Computed values

InAlPSb (R3m, no. 160), point defect Va_P^{×}, 28-atom cell by B3LYP (remark: doubtful) → net spin magnetic moment per cell 1 μ_B
copper indium aluminum oxide (Cu2InAlO4) (P-1, no. 2), point defect Pb_Al, 1 in 4 by DFT-PBE → net spin magnetic moment per cell 0.997 μ_B, highest spin moment of any atom 0.071 μ_B
ilmenite-type zinc metagermanate (R-3, no. 148), point defect Ga_Ge, 25% Ga by PBE+D3(BJ) → net spin magnetic moment per cell 1 μ_B, highest spin moment of any atom 0.146 μ_B
aluminum nitride, point defect N_i^{×}, 36-atom cell by DFT-PBE → net spin magnetic moment per cell 1 μ_B, highest spin moment of any atom 0.391 μ_B
lithium ruthenium fluoride (LiRuF6) (R-3, no. 148), point defect Co_Ru, 1 in 4 by DFT-PBE (remark: doubtful: the moment doesn't fit the electron count, so bands are partly filled on this k-mesh) → net spin magnetic moment per cell 10.64 μ_B, highest spin moment of any atom 2.039 μ_B
Nb2O5 (Pbam), neutral F interstitial, 28-atom cell by DFT-PBEsol → net spin magnetic moment per cell 1 μ_B, highest spin moment of any atom 0.357 μ_B
Mg3AsSb (Pm), Sn substituting for As, 1 in 6 by DFT-r2SCAN (remark: doubtful: the moment doesn't fit the electron count, so bands are partly filled on this k-mesh) → net spin magnetic moment per cell 0.778 μ_B, highest spin moment of any atom 0.288 μ_B
MgZn3O4 (Pmm2), N substituting for O (next to 2 Mg and 2 Zn), 12.5% N by DFT-PBE (remark: doubtful) → net spin magnetic moment per cell 1 μ_B, highest spin moment of any atom 0.570 μ_B